Calculated properties

At the SCAN level, wurtzite BeTe in P63mc (+1.5% uniaxial strain along [11-20], other dimensions held) shows an energy relative to the unstrained cell of 1.843 meV/atom and a uniaxial stress, positive in tension of 1.744 GPa.
At the SevenNet-l3i5 (machine-learned potential) level, BeCo2O3 in Imm2 ((001) plane strained biaxially by -3%, remaining dimensions unchanged) shows an energy relative to the unstrained cell of 16.14 meV/atom and a mean in-plane stress, positive in tension of -8.415 GPa.
At the PET-MAD-S 1.6 (machine-learned potential) level, ordered HgS0.2Se0.8 in R3m (uniaxial strain ∥ [0001]: +2%) shows an energy relative to the unstrained cell of 1.903 meV/atom and a uniaxial stress, positive in tension of 1.097 GPa.
At the CHGNet 0.3.0 (machine-learned potential) level, matlockite (PbFCl) (under biaxial strain of -2.25% in the (001) plane) shows an energy relative to the unstrained cell of 2.631 meV/atom and a mean in-plane stress, positive in tension of -0.908 GPa.
At the Vashishta (force field) level, orthorhombic tridymite (SiO2) in C2221 (-2% biaxial strain in the (001) plane) shows an energy relative to the unstrained cell of 2.489 meV/atom and a mean in-plane stress, positive in tension of -1.429 GPa.
According to GFN1-xTB (tight binding), Ti2CN in P3m1 (uniaxial strain ∥ [0001]: +1.2%) has an energy relative to the unstrained cell of 1.526 meV/atom and a uniaxial stress, positive in tension of 3.840 GPa.
At the LDA level, ordered InTe0.5Se0.5 in P-6m2 ((0001) plane strained biaxially by +4.5%, remaining dimensions unchanged) shows an energy relative to the unstrained cell of 29.60 meV/atom and a mean in-plane stress, positive in tension of 3.059 GPa.
According to PBE, Pb8Cd2S5Te5 in Cm (-1% uniaxial strain along [100]) has an energy relative to the unstrained cell of 0.557 meV/atom and a uniaxial stress, positive in tension of -0.537 GPa.
At the PBEsol level, Sc2InAlN4 in R-3m ((0001) plane strained biaxially by +2.4%, remaining dimensions unchanged) (remark: doubtful) shows an energy relative to the unstrained cell of 19.42 meV/atom.
At the GFN1-xTB (tight binding) level, ordered Ge0.25Si0.75 in Pmc2_1 (sheared by +6.75% between the [001] and [100] axes) shows an energy relative to the unstrained cell of 10.24 meV/atom and a shear stress of 2.138 GPa.
According to PBEsol, Al5In3P2As2Sb4 in Cm (under biaxial strain of +0.8% in the (010) plane) has an energy relative to the unstrained cell of 1.243 meV/atom and a mean in-plane stress, positive in tension of 0.929 GPa.
According to MACE-MPA-0 (machine-learned potential), ordered Sn0.5Ge0.5 in Imm2 (uniaxial strain ∥ [010]: +1%) has an energy relative to the unstrained cell of 0.400 meV/atom and a uniaxial stress, positive in tension of 0.438 GPa.